Simulation summary

compound  case  method  remark  Gibbs free energy change for the reaction at 25 °C [kJ mol⁻¹]
the aqueous reaction SiF3(OSiH3) + H2O → SiH3(OH) + SiF3(OH)  undissociated molecules at 1 mol/L in pure water, no explicit solvent  PBE0-D3(BJ)/SMD//B3LYP-D4  checked against only a few measurements  1.7
formation of H$_2$O and Ge(SiH$_3$)(OSiH$_3$)$_3$ from H$_2$O$_2$ and Ge(SiH$_3$)$_2$(OSiH$_3$)$_2$ in aqueous solution  in pure water, 1 M undissociated molecules, continuum solvation only  LC-ωPBE-D3(BJ)/SMD//B3LYP-D4  checked against only a few measurements  -450.6